{"formula": "bismuth niobium oxide (Bi4Nb2O11)", "sg": "P-1, no. 2", "xc": "DFT-r2SCAN", "strongest IR peak position [cm^-1]": 131, "highest infrared intensity among the vibrational modes [km/mol]": 3074, "total intensity of the IR-active modes [km/mol]": 29361, "ωLO,max [cm^-1]": 847}
{"formula": "La4As2O4S5", "sg": "P1, no. 1", "xc": "DFT-r2SCAN", "strongest IR peak position [cm^-1]": 284, "highest infrared intensity among the vibrational modes [km/mol]": 2633, "total intensity of the IR-active modes [km/mol]": 11231, "ωLO,max [cm^-1]": 517}